Computed values

transition-state theory on optB88-vdW//r2SCAN+rVV10 predicts that the reaction HfCpCl3 → C5H4Cl3Hf* + H* (by C-H scission; HfCpCl3 = trichloro(cyclopentadienyl)hafnium) at a full inhibitor layer of acetic acid (bound by AcOH → C2H3O2* + ½ H2; 7.6 per nm²) on Ru(0001) (clean surface) (1.57 nm² cell, gas at 10 Pa) (remark: not checked against measurements; a surface atom is drawn up, over an unknown barrier; from a constrained structure, not a true saddle; the inhibitors move aside, over an unknown barrier; with estimated vibrations) has a log10 of the rate constant of the reaction from the adsorbed state in s⁻¹ (250 °C) of -46.6.
transition-state theory on optB88-vdW//r2SCAN+rVV10 predicts that the reaction Ru(EtCp)2 → Ru(EtCp)* + EtCp* (Ru(EtCp)2 = bis(ethylcyclopentadienyl)ruthenium) on amorphous HfO2 with 6.7 OH/nm² (1.19 nm² cell, gas at 10 Pa) (remark: r2SCAN+rVV10 missed its lab check on sticking probabilities; crowded by its periodic images; one patch of a glass that a learned potential made; the saddle may be that of another motion; with estimated vibrations) has a log10 of the rate constant of the reaction from the adsorbed state in s⁻¹ (250 °C) of -18.0.
transition-state theory on HSE06-D3(BJ)//r2SCAN+rVV10 gives the reaction O-H* + MoO2Br2 → O-MoOBr2(OH)* on amorphous Al2O3 with 7.2 OH/nm² (1.11 nm² cell, gas at 10 Pa) (remark: r2SCAN+rVV10 missed its lab check on sticking probabilities; includes a surface proton's move; one patch of a glass that a learned potential made; the slab has a lower form; with estimated vibrations) a log10 of the rate constant of the reaction from the adsorbed state in s⁻¹ (250 °C) of 3.0.
transition-state theory on optB88-vdW//r2SCAN+rVV10 predicts that the reaction RuO4 → RuO4* (in which the surface's Si-N bond parts) at a full inhibitor layer of methanesulfonic acid (bound by MeSO3H + NH2* → CH3SO3* + NH3; 3.4 per nm²) on amorphous Si3N4 surface with 4.3 NH2 nm⁻² and 4.3 NH nm⁻² (1.16 nm² cell, gas at 10 Pa) (remark: not checked against measurements; a structure isn't fully relaxed; from a constrained structure, not a true saddle; its edge-sharing tetrahedra may be unusually reactive; its electronic state is in doubt; one patch of a glass that a learned potential made; other bonds change too; the slab has a lower form; with estimated vibrations) has a log10 of the rate constant of the reaction from the adsorbed state in s⁻¹ (250 °C) of -43.1.
transition-state theory on optB88-vdW//r2SCAN+rVV10 gives the reaction SiMe2(C2H4CF3)(NMe2) → SiMe2(C2H4CF3)* + NMe2* (SiMe2(C2H4CF3)(NMe2) = (dimethylamino)dimethyl(3,3,3-trifluoropropyl)silane) on W(110) (clean surface) (1.13 nm² cell, gas at 10 Pa) (remark: r2SCAN+rVV10 missed its lab check on sticking probabilities; a lower path may exist; crowded by its periodic images; with estimated vibrations) a log10 of the rate constant of the reaction from the adsorbed state in s⁻¹ (250 °C) of 4.1.
transition-state theory on optB88-vdW//r2SCAN+rVV10 gives the reaction O-H* + RuCpEt(CO)2 → O-Ru(C5H5)(CO)2* + C2H6 (RuCpEt(CO)2 = dicarbonyl(cyclopentadienyl)(ethyl)ruthenium) at a full inhibitor layer of (dimethylamino)trimethylsilane (bound by SiMe3(NMe2) + H* → SiC3H9* + C2H7N; 2.8 per nm²) on amorphous SiO2 with 4.1 OH per nm² (1.45 nm² cell, gas at 10 Pa) (remark: not checked against measurements; from a constrained structure, not a true saddle; one patch of a glass that a learned potential made; the slab has a lower form; with estimated vibrations) a log10 of the rate constant of the reaction from the adsorbed state in s⁻¹ (250 °C) of -23.4.
transition-state theory on optB88-vdW//r2SCAN+rVV10 gives the reaction SiMe3(NEt2) → SiMe3* + NEt2* (SiMe3(NEt2) = (diethylamino)trimethylsilane) on Cu(111) (clean surface) (0.88 nm² cell, gas at 10 Pa) (remark: r2SCAN+rVV10 missed its lab check on sticking probabilities; crowded by its periodic images; with estimated vibrations) a log10 of the rate constant of the reaction from the adsorbed state in s⁻¹ (250 °C) of -6.7.
transition-state theory on HSE06-D3(BJ)//r2SCAN+rVV10 gives the reaction HfCl4 → HfCl4* (between the inhibitors) at a full inhibitor layer of aniline (bound by aniline + OH* → C6H6N* + H2O; 3.6 per nm²) on wurtzite-type CoO(0001) surface with a bridging OH coverage of 5.7 nm⁻² (model of the native oxide of Co) (1.40 nm² cell, gas at 10 Pa) (remark: not checked against measurements; a lower path may exist; from a constrained structure, not a true saddle; the top may be a constrained point on the way into the layer; with estimated vibrations) a log10 of the rate constant of the reaction from the adsorbed state in s⁻¹ (250 °C) of -4.8.